O substituting for F (site 1 of 2) in WHg2TlF6 (space group Immm) (1 in 18) was studied in HSE06 hybrid DFT, where its density of states within about 0.4 eV of the Fermi level equals 0.242 states/eV per atom.
Within optB86b-vdW, HfZr3Mo2Ge4 (space group Amm2) is found to have a computed band gap of 0.00 eV.
monoclinic In2Te(001) (space group C2/m, no. 12) (12.6 Å thick layer) was studied in optB88-vdW, where its density of states within about 0.2 eV of the Fermi level equals 0.246 states/eV per atom.
A neutral Co vacancy defect (site 3 of 3) in monoclinic NiCo3Ge8 (space group C2, no. 5) (relative to the pure elements, supercell of 36 atoms) was studied in PET-OMat-S (machine-learned potential), where its formation energy equals 1.20 eV.
Within r2SCAN meta-GGA, tetragonal CuAuNi2(100) (space group I-4m2, no. 119) (3.7 Å thick layer) (remark: doubtful) is found to have a surface energy of 1.73 J/m2.
A Co substitutional on Cd in stannite CdCu2SiTe4 (site fraction 1/4) was studied in HSE06 hybrid DFT, where its substitution energy equals 0.33 eV.
A Fe substitutional on vanadium in zircon-type scandium vanadate (dopant: Fe, 25%) was studied in r2SCAN meta-GGA, where its net spin moment of the cell equals 3 μB and its largest spin moment on one atom equals 2.169 μB.
pyroxene-type GaBiO3(001) (14.9 Å thick layer) was studied in HSE06 hybrid DFT, where its surface energy equals 1.37 J/m2.